Calculated properties

compound  symmetry  theory  remark  formation energy from the elements [eV atom⁻¹]  expt.
KInS3  Cmc21, #36  PBEsol  -  -0.47  -
BaIn2PbO6  R-3  r2SCAN  -  -1.83  -
Na2Ga2TeSe3  C2, #5  PBEsol  -  -0.75  -
LaInO3  R-3c, #167  LDA  -  -2.77  -
Sn8CSi  I-4, #82  MS-B86bl  doubtful: it includes the strain energy of another functional's geometry  0.28  -
Mg3Cd  Fm-3m  SevenNet-0 (machine-learned potential)  -  -0.04  Mg3Cd (P63/mmc): formation enthalpy = -22.6 kJ/mol (298 K)
Pt2Cl5F3  Cm, #8  WC  doubtful: it includes the strain energy of another functional's geometry  -0.70  -
HgP2  Pna21, #33  LDA  doubtful: it includes the strain energy of another functional's geometry  0.00  -
SrNi2Al3  P6/mmm  r²SCAN+rVV10  -  -0.39  -
Ti2WMoC4  P2/m, #10  PET-MAD-S 1.6 (machine-learned potential)  -  -0.54  -
CoPt5Ni2  I4/mmm  LDA  doubtful: it includes the strain energy of another functional's geometry  -0.01  -
Ca3Al4Zn2  P-62m, #189  PBEsol+SOC  doubtful: it includes the strain energy of another functional's geometry  -0.26  -
TiNbWN3  Cm, #8  HSE06  doubtful: it includes the strain energy of another functional's geometry  -1.17  -
InAl3Sb2As2  Cm, #8  PBEsol  -  -0.19  -
TiNb2Mo5  I4/mmm, #139  PET-OMAD-S (machine-learned potential)  -  -0.10  -
In2GaAsSb2  P3m1, #156  PBEsol  -  -0.11  -